## V2CAs MAX phase
r²SCAN results
formation energy per atom: -0.62 eV/atom

## Mg4ZnSe5 (R3m)
HSE results
theoretical smallest direct gap: 3.05 eV
theoretical band gap including spin-orbit coupling: 2.92 eV

## monoclinic Ni7Ir3 (C2/m), (11-2) slab
RPBE results
remark: on (11−2), O next to Ni, H to Ir
dissociative adsorption barrier of gas-phase H2O (RPBE): 0.68 eV
ΔE‡(H2O* dissociation, RPBE): 0.80 eV
RPBE transition-state energy for H2O dissociation: 0.683 eV

## Pr3Th5As8 (R-3m), interstitial P
r2SCAN+rVV10 results
remark: 4f moments left out
lattice volume expansion due to a single phosphorus interstitial: 22.0 Å3
change in total magnetization of the cell upon insertion of one P atom: 0.00 Bohr magnetons

## tetragonal MgBe7Sn8As16 (I-4)
r2SCANh results
theoretical VBM–CBM gap: 1.46 eV

## monoclinic Ca8Mo15SbO32 (C2)
r2SCAN+U results
density ρ: 5.15 g cm⁻³
energy relative to the most stable decomposition products: 67 meV per atom

## rhombohedral YHfN2 (R-3m), dilute-limit Bi incorporation
r²SCAN results
Bi solution energy E_sol: 4.84 eV
bismuth solution energy E_sol at saturation: 5.00 eV
ΔV_rel(Bi): 5.0 Å3

## orthorhombic ZrBi2 (Pnnm)
r²SCAN results
theoretical VBM–CBM gap: 0.00 eV

## tetragonal BiAl2Se4 (P4/nnc), (211) slab
r²SCAN results
surface energy γ: 0.35 J m⁻²

## sulvanite Cu3NbTe4 (P-43m), temperature: 300
Boltzmann equation in PET-MAD, on a structure that the potential relaxed and DFT didn't results
MLIP-BTE fraction of phonon thermal conductivity arising from intermode tunneling at 300 K: 0.90 %
fractional four-phonon scattering rate Γ4/Γ_tot of heat-carrying phonons at 300 K from the Boltzmann transport equation (BTE) using an ML interatomic potential: 15.4 %
MLIP-BTE mean free path Λ50 at 50% thermal conductivity accumulation at 300 K: 105.3 nm
lattice thermal conductivity along the a axis at 300 K from the Boltzmann transport equation with a machine learning interatomic potential: 6.22 W/m·K
κL along b at 300 K (BTE, MLIP): 6.22 W/m·K
c-axis lattice thermal conductivity at 300 K from the Boltzmann transport equation with a machine-learned potential: 6.22 W/m·K

## orthorhombic Ca2Cu2Sn3 (Cmcm)
r²SCAN results
total magnetic moment per atom: 0.00 μB per atom

## Y16Bi15VO48 (P1)
r²SCAN results
G: 35 GPa
Young modulus: 85 GPa